Calculated properties

C14H13N3O8 (#2)
functional: r2SCAN+rVV10
nearest neighbours (H–O): 0.97 Å
nearest neighbours (H–N): 1.02 Å
nearest neighbours (C–H): 1.08 Å
nearest neighbours (O–N): 1.23 Å
nearest neighbours (C–O): 1.24 Å
nearest neighbours (C–N): 1.29 Å

AlAsCaO (#186)
functional: DFT-r2SCAN
nearest neighbours (Al–O): 1.75 Å
nearest neighbours (Ca–O): 2.36 Å
nearest neighbours (Al–As): 2.44 Å

LiRbSe3U (#63)
functional: r2SCAN+rVV10
nearest neighbours (Li–Se): 2.51 Å
nearest neighbours (U–Se): 2.85 Å
nearest neighbours (Rb–Se): 3.44 Å

Ga4Pd8Y (#139)
functional: DFT-r2SCAN
nearest neighbours (Pd–Ga): 2.58 Å
nearest neighbours (Y–Pd): 2.96 Å

Pd6PtZn (P4/mmm)
functional: DFT-r2SCAN
nearest neighbours (Pd–Pd): 2.72 Å
nearest neighbours (Pd–Zn): 2.74 Å
nearest neighbours (Pd–Pt): 2.75 Å

Co3Ti2Zr (#123)
functional: DFT-r2SCAN
nearest neighbours (Ti–Co): 2.57 Å
nearest neighbours (Zr–Co): 2.78 Å

Cs2EuO12P4 (#82)
functional: DFT-r2SCAN
nearest neighbours (P–O): 1.48 Å
nearest neighbours (Eu–O): 2.61 Å
nearest neighbours (Cs–O): 3.00 Å

BaS2SeV (#38)
functional: DFT-r2SCAN
nearest neighbours (V–S): 2.33 Å
nearest neighbours (V–Se): 2.55 Å
nearest neighbours (Ba–S): 3.36 Å